DFT results

According to r2SCAN+rVV10, a Si atom (bonded to 3 Cl and Si, and to Ge of the surface) of intact adsorbed Si2Cl6 on p(2×2) asymmetric-dimer reconstruction of clean Ge(100) (coverage 0.78 × 10¹⁴ cm⁻²) (remark: at best metastable, as a reacted form is lower) has a minimum Si–Cl bond length of 2.10 Å, a max. Si-Cl bond distance of 2.23 Å, a bond distance R(Si–Si) of 2.42 Å, an adsorbate–surface Si–Ge bond length of 2.42 Å and a height above the topmost non-hydrogen atom of the adsorbate-free surface of 1.8 Å.